{"compound": "TaV2Mo", "space_group": "P4/mmm", "method": "r2SCAN meta-GGA", "Bader volume averaged over Ta sites [Å^3]": 18.6, "Bader volume averaged over V sites [Å^3]": 11.6, "Bader volume averaged over Mo sites [Å^3]": 18.2}
{"compound": "cuprous oxide", "space_group": "I41/amd", "method": "r2SCAN meta-GGA", "Bader volume averaged over Cu sites [Å^3]": 12.3, "Bader volume averaged over O sites [Å^3]": 10.2}
{"compound": "Sm2Ru3Ge5", "space_group": "Ibam", "method": "r2SCAN meta-GGA", "Bader volume averaged over Sm sites [Å^3]": 17.8, "Bader volume averaged over Ru sites [Å^3]": 19.0, "Bader volume averaged over Ge sites [Å^3]": 17.2}
{"compound": "MgBrCl", "space_group": "P21/m", "method": "r2SCAN+rVV10", "Bader volume averaged over Mg sites [Å^3]": 5.6, "Bader volume averaged over Br sites [Å^3]": 36.0, "Bader volume averaged over Cl sites [Å^3]": 31.8}
{"compound": "BaMg2Pd3", "space_group": "P6/mmm", "method": "r2SCAN meta-GGA", "Bader volume averaged over Ba sites [Å^3]": 26.8, "Bader volume averaged over Mg sites [Å^3]": 6.6, "Bader volume averaged over Pd sites [Å^3]": 28.2}
{"compound": "Co8RhSe8", "space_group": "Fm-3m", "method": "r2SCAN meta-GGA", "Bader volume averaged over Co sites [Å^3]": 12.1, "Bader volume averaged over Rh sites [Å^3]": 16.4, "Bader volume averaged over Se sites [Å^3]": 21.9}
{"compound": "Ba3Ce2(CO3)5F2", "space_group": "C2/m", "method": "r2SCAN+U", "Bader volume averaged over Ba sites [Å^3]": 23.6, "Bader volume averaged over Ce sites [Å^3]": 16.8, "Bader volume averaged over C sites [Å^3]": 3.1, "Bader volume averaged over O sites [Å^3]": 13.9, "Bader volume averaged over F sites [Å^3]": 14.9}
{"compound": "potassium calcium iodide", "space_group": "Cmcm", "method": "r2SCAN+rVV10", "Bader volume averaged over K sites [Å^3]": 22.7, "Bader volume averaged over Ca sites [Å^3]": 14.6, "Bader volume averaged over I sites [Å^3]": 53.1}
{"compound": "KPuIrO6", "space_group": "Imma", "method": "r2SCAN+U", "Bader volume averaged over K sites [Å^3]": 23.9, "Bader volume averaged over Pu sites [Å^3]": 14.2, "Bader volume averaged over Ir sites [Å^3]": 11.0, "Bader volume averaged over O sites [Å^3]": 15.5}
{"compound": "RuIr2Te6", "space_group": "C2/m", "method": "r2SCAN meta-GGA", "Bader volume averaged over Ru sites [Å^3]": 17.9, "Bader volume averaged over Ir sites [Å^3]": 20.6, "Bader volume averaged over Te sites [Å^3]": 26.2}
{"compound": "CaPtPb", "space_group": "Pnma", "method": "r2SCAN meta-GGA", "Bader volume averaged over Ca sites [Å^3]": 14.1, "Bader volume averaged over Pt sites [Å^3]": 30.3, "Bader volume averaged over Pb sites [Å^3]": 26.3}
{"compound": "Ba3CuAu3", "space_group": "Imm2", "method": "r2SCAN meta-GGA", "Bader volume averaged over Ba sites [Å^3]": 29.7, "Bader volume averaged over Cu sites [Å^3]": 21.4, "Bader volume averaged over Au sites [Å^3]": 35.3}